Calculated properties

hydroxylated h-La2O3(0001) with 10.0 OH nm⁻², Zr atom (in C6H17N2OZr; bonded to 2 N and O, and to 2 O of the surface) of the adsorbed product of the step O-Zr(NEtMe)3* + H2O → O-Zr(NEtMe)2(OH)* + HNEtMe (earlier: Zr(NEtMe)4 binds at O-H and loses NEtMe as HNEtMe), coverage 0.83 per nm²; r2SCAN on r2SCAN+rVV10 geometries (remark: one of several forms of this termination; the surface is metastable, as it has a lower form; the product may have lower forms); Zr Bader charge (ground state): 2.49 e
monoclinic ZrO2 in P21/c, Ge on Zr's site next to Sc on Zr's site, charge -1; r2SCAN meta-GGA; Zr Bader charge (one atom, 4.0 Å from the defect center): 2.66 e; O Bader charge (one atom, 4.1 Å from the defect center): -1.36 e; Zr Bader charge (one atom, 4.3 Å from the defect center): 2.66 e
RuTi in Pm-3m, Zr on Ti's site; r2SCAN meta-GGA; Bader charge on Zr: 1.54 e; μ(Zr): 0 Bohr magnetons; defect relaxation volume: 6.0 Å^3; closest Zr-Ru contact: 2.70 Å; closest Zr-Ti contact: 3.10 Å